First-principles data

When monoclinic GaCsTeSe [C2/m] is calculated with r2SCAN+rVV10, the heat of formation is -1.01 eV per atom.